Simulation summary

When the (110) surface of In (space group Im-3m) (15.7 Å film) is calculated with DFT (PBEsol) (remark: doubtful), the density of electronic states g(E) within roughly 0.2 eV on either side of the Fermi level is 0.565 states/eV per atom. When orthorhombic PtSi (010) (7.2 Å thick) is calculated with DFT (PBEsol), the density of electronic states g(E) within roughly 0.2 eV on either side of the Fermi level is 0.366 states/eV per atom. We ran DFT (PBE) on intermetallic PtCdAl$_{2}$ (10-10) (space group P-3m1) (10.7 Å thick) and found that its density of electronic states g(E) within roughly 0.2 eV on either side of the Fermi level is 0.369 states/eV per atom. We ran vdW-DF-C09 on cubic TaC (110) (7.9 Å thick) and found that its density of electronic states g(E) within roughly 0.2 eV on either side of the Fermi level is 0.454 states/eV per atom. We ran DFT (PBEsol) on intermetallic ZrVNi$_{4}$ (space group C2/m) and found that its density of electronic states g(E) within roughly 0.2 eV on either side of the Fermi level is 0.610 states/eV per atom. We ran rev-vdW-DF2 on intermetallic Li$_{2}$AgCd (100) (space group F-43m) (4.6 Å thick) (remark: doubtful) and found that its density of electronic states g(E) within roughly 0.2 eV on either side of the Fermi level is 0.365 states/eV per atom. When a sheet of zirconium tungsten titanium selenide (Zr$_{2}$WTiSe$_{8}$) (space group P2/m) (1 monolayer) is calculated with rev-vdW-DF2, the density of electronic states g(E) within roughly 0.2 eV on either side of the Fermi level is 0.553 states/eV per atom. When NbSiAs (100) (space group P4/nmm) (6.9 Å thick) is calculated with DFT (PBE), the density of electronic states g(E) within roughly 0.2 eV on either side of the Fermi level is 0.598 states/eV per atom. We ran DFT (PBE) on ordered Si$_{0.5}$Sn$_{0.25}$Ge$_{0.25}$ (110) (space group P4/mmm) (13.6 Å thick) (remark: doubtful) and found that its density of electronic states g(E) within roughly 0.2 eV on either side of the Fermi level is 0.540 states/eV per atom. When ordered Hf$_{0.25}$Ti$_{0.75}$ (space group P6$_{3}$/mmc) is calculated with DFT (PBEsol), the density of electronic states g(E) within roughly 0.2 eV on either side of the Fermi level is 1.147 states/eV per atom. We ran DFT (PBEsol) on TaMoS$_{2}$Se$_{2}$ (space group Pm) and found that its density of electronic states g(E) within roughly 0.2 eV on either side of the Fermi level is 0.530 states/eV per atom. When SiC (10-10) (space group P6$_{3}$/mmc) (12.4 Å thick) is calculated with DFT (PBEsol), the density of electronic states g(E) within roughly 0.2 eV on either side of the Fermi level is 0.367 states/eV per atom. When a (001) film of hafnium palladium silicide (HfPdSi) (around 11 angstroms thick, outermost silicon swapped out for lead) is calculated with DFT (PBEsol), the density of electronic states g(E) within roughly 0.2 eV on either side of the Fermi level is 0.537 states/eV per atom. When B1 ScSe (001) (8.1 Å thick) is calculated with DFT (PBEsol), the density of electronic states g(E) within roughly 0.2 eV on either side of the Fermi level is 0.531 states/eV per atom. We ran PW91 on CuAl2-type AgIn$_{2}$ and found that its density of electronic states g(E) within roughly 0.2 eV on either side of the Fermi level is 0.417 states/eV per atom. We ran DFT (PBE) on a (101) film of intermetallic MnFe (roughly 8 Å in thickness, a {111} face of the cubic parent, outermost manganese substituted with cobalt) (remark: doubtful: the cells may be in different spin or electronic states, so their differences needn't come from the stated change) and found that its density of electronic states g(E) within roughly 0.2 eV on either side of the Fermi level is 1.376 states/eV per atom. We ran DFT (PBEsol) on intermetallic NiCu$_{3}$ (11-20) (space group R-3m) (5.0 Å thick) and found that its density of electronic states g(E) within roughly 0.2 eV on either side of the Fermi level is 0.741 states/eV per atom, its near-E$_{F}$ spin polarization is -37.86 % and its largest on-site spin moment is 0.426 Bohr magnetons. When the (001) surface of S phase (MgCuAl$_{2}$) (3.5 Å thick) is calculated with DFT (PBE), the density of electronic states g(E) within roughly 0.2 eV on either side of the Fermi level is 0.780 states/eV per atom. When dhcp Au (0001) (11.9 Å thick) is calculated with DFT (PBE), the density of electronic states g(E) within roughly 0.2 eV on either side of the Fermi level is 0.322 states/eV per atom. When a (0001) film of intermetallic Pb$_{3}$Sn (around 11 angstroms thick, outermost lead swapped out for indium) is calculated with DFT (PBEsol) (remark: doubtful), the density of electronic states g(E) within roughly 0.2 eV on either side of the Fermi level is 0.449 states/eV per atom. When ordered Sn$_{0.25}$Ge$_{0.75}$ (space group P3m1) is calculated with DFT (r2SCAN), the density of electronic states g(E) within roughly 0.2 eV on either side of the Fermi level is 0.047 states/eV per atom. We ran DFT (PBE) on the (10-11) surface of tin phosphide (Sn$_{4}$P$_{3}$) (space group R-3m) (3.5 Å thick) (remark: doubtful) and found that its density of electronic states g(E) within roughly 0.2 eV on either side of the Fermi level is 0.297 states/eV per atom. We ran DFT (PBE) on intermetallic PdSn$_{4}$ (110) (space group Ccce) (8.6 Å thick) (remark: doubtful) and found that its density of electronic states g(E) within roughly 0.2 eV on either side of the Fermi level is 0.465 states/eV per atom. We ran DFT (PBEsol) on a (111) film of Ta (about 13 Å thick, with Au for the outermost Ta) and found that its density of electronic states g(E) within roughly 0.2 eV on either side of the Fermi level is 1.188 states/eV per atom.